Calculated properties

Crystal, Space group, Case, Theory, Remark, Result
Pd4CuSn, "C2/m, monoclinic", "neutral palladium monovacancy (next to 2 Cu, 7 Pd and 3 Sn), 36-atom cell", PBEsol, -, "near-Fermi-level density of states (DOS, window half-width ≈ 0.4 eV) 0.479 states/eV per atom"
Ti2TaZn6, "P6/mmm, hexagonal", -, HSE06, doubtful: it includes the strain energy of another functional's geometry, formation enthalpy -0.09 eV per atom
Mg2Cd2SeTe3, R3m, "neutral Se interstitial, 32-atom cell", HSE06, -, calculated widest gap in the density of states around EF 1.584 eV; calculated HOMO-LUMO gap 1.584 eV
HfZr2S2Te3Se, "Cm, monoclinic", -, rVV10, -, Zr–neighbour distance averaged over the 6 closest atoms 2.768 angstrom
RhNi3Al4, P4/mmm, -, PET-OMat-S (machine-learned potential), -, formation enthalpy -0.75 eV per atom
(10-11) Ni2H surface, "P-3m1, trigonal", 9.6 Å film, r2SCAN, -, magnetic moment per atom 0.31 μB per atom
In3GaP2Sb2, "R3m, rhombohedral", "neutral indium-on-gallium antisite, 32-atom cell, from the pure elements", AM05, doubtful: it includes the strain energy of another functional's geometry, defect formation energy 0.35 eV
(110) Pt3Ag2 surface, "I4/mmm, tetragonal", 5.9 Å film, HSE06, -, "near-Fermi-level density of states (DOS, window half-width ≈ 0.2 eV) 0.554 states/eV per atom"